Simulation summary

BrHSZr in R3m, rhombohedral; PET-OMat-S+D3(BJ) (machine-learned potential); minimum optical phonon frequency ω_min at the Γ point (imaginary modes negative) 139.1 cm^-1
CaGa2Pt in Cmcm, orthorhombic; PET-OMAD-S (machine-learned potential); minimum optical phonon frequency ω_min at the Γ point (imaginary modes negative) 78.36 cm^-1
Ba2Pt3 in Cmce, orthorhombic; PET-OMAD-S (machine-learned potential); minimum optical phonon frequency ω_min at the Γ point (imaginary modes negative) 51.32 cm^-1
BaIrRhB2 in I-4m2; GGA-PBEsol; minimum optical phonon frequency ω_min at the Γ point (imaginary modes negative) 78.06 cm^-1
Cd2O4Sn in C2/m, monoclinic; MACE-MPA-0 (machine-learned potential); minimum optical phonon frequency ω_min at the Γ point (imaginary modes negative) 68.51 cm^-1
Sn4Sr3Zn2 in C2/m, monoclinic; GGA-PBEsol; minimum optical phonon frequency ω_min at the Γ point (imaginary modes negative) 23.87 cm^-1
CoH6Rb3 in Fm-3m, cubic; GGA-PBEsol; minimum optical phonon frequency ω_min at the Γ point (imaginary modes negative) 81.09 cm^-1
Y2Cu6Al in P-3m1; PET-OMat-S (machine-learned potential); minimum optical phonon frequency ω_min at the Γ point (imaginary modes negative) 97.40 cm^-1